Computed values

Within r2SCAN, Pa2MgBa3O9 in Cm is found to have a ρ of 7.21 g/cm^3, a signed distance to the hull of all other phases (positive above) of 11 meV atom⁻¹ and a cohesive energy per atom of 6.56 eV/atom. Pt3CuO6 in Cmmm was studied in r²SCAN+rVV10, where its largest local moment equals 0.58 Bohr magnetons, its magnetic polarization J equals 0.09 T, its abs((N_↑ − N_↓)/(N_↑ + N_↓)) at EF equals 47 % and its min(E_non-FM) − EFM equals 9 meV per magnetic atom. LaAsSe in Pnma was studied in r²SCAN+rVV10, where its heat of formation equals -1.80 eV/atom. Within HSE06, Na5Li(O2)3 in P-6m2 is found to have a computed bandgap of 3.71 eV. Within PBE, InRhCa in Pnma is found to have a magnetization M of 0.00 Bohr magnetons per atom. GaRh2Fe7 in P4/mmm (double counting: fixed, kelvin: 600) was studied in PBEsol+DMFT at 600 K with a fixed double counting, where its magnetic-ion contribution to the states at the poorer edge of the DMFT gap (0 if there is no gap or a wide band sets it) equals 0.0 % and its DMFT average long-lived local moment per Fe atom equals 2.1 Bohr magnetons. Within r2SCAN, Rh4Co3Fe in Im-3m is found to have a largest local moment of 3.39 Bohr magnetons, a magnetic polarization J of 1.59 T, an abs((N_↑ − N_↓)/(N_↑ + N_↓)) at EF of 77 % and a min(E_non-FM) − EFM of 68 meV per magnetic atom. Within r²SCAN+rVV10, YLaS3 in Pnma is found to have a S release energy relative to solid S of 2.21 eV per S atom and a weight loss as sulfur in the first decomposition step of 2.5 %.